DFT results

When orthorhombic potassium cadmium fluoride is calculated with r²SCAN, the percentage change in lattice constant a for a volume change of 1% is 0.28, the Δb/b (%) per 1% ΔV/V is 0.35 and the percent expansion of the c axis for 1% volume expansion is 0.37.